free-standing La2O3 (0001) thin film of 4 cation layers (hexagonal, P-3m1), indexed on a 3.9 × 3.9 × 6.1 Å cell, 2×2 cell, with 5 HF taken up on each face per 53 Å² cell by r²SCAN+rVV10 (remark: not checked against measurements; the film left that phase as it relaxed, and what it became depends on the search; the phase may yet survive in DFT) → interlayer spacing between cation layers 1 and 2 (numbered from the surface, averaged over both faces) 3.649 Å, interlayer spacing between cation layers 2 and 3 (numbered from the surface, averaged over both faces) 3.136 Å
a free-standing (011) film of 6 cation layers cut from polar orthorhombic (Pca21) ZrO2, polar axis c, bare by r²SCAN+rVV10 (remark: not checked against measurements; it may have no barrier to the lower form; only metastable) → interplanar spacing of cation planes 1 and 2, indexed from the surface the polarization points toward 1.726 Å, interplanar spacing of cation planes 2 and 3, indexed from the surface the polarization points toward 1.844 Å, interplanar spacing of cation planes 3 and 4, indexed from the surface the polarization points toward 1.693 Å, interplanar spacing of cation planes 4 and 5, indexed from the surface the polarization points toward 2.005 Å, interplanar spacing of cation planes 5 and 6, indexed from the surface the polarization points toward 1.489 Å
antipolar o-Hf0.5Zr0.5O2 (100) film (Pbca, freestanding, 6 cation layers thick), indexed on a 10.0 × 5.2 × 5.1 Å cell, Hf and Zr in alternate planes, with 2 NH3 taken up on each face per 27 Å² cell by r²SCAN+rVV10 (remark: not checked against measurements) → interlayer spacing between cation layers 1 and 2 (numbered from the surface, averaged over both faces) 2.281 Å, interlayer spacing between cation layers 2 and 3 (numbered from the surface, averaged over both faces) 2.700 Å, interlayer spacing between cation layers 3 and 4 (numbered from the surface, averaged over both faces) 2.310 Å
free-standing (11-20)-cut membrane of corundum-structured Ga2O3 (R-3c) comprising 4 cationic layers, indexed on a 5.0 × 5.0 × 13.4 Å cell, bare by r²SCAN+rVV10 (remark: not checked against measurements) → interlayer spacing between cation layers 1 and 2 (numbered from the surface, averaged over both faces) 2.583 Å, interlayer spacing between cation layers 2 and 3 (numbered from the surface, averaged over both faces) 2.508 Å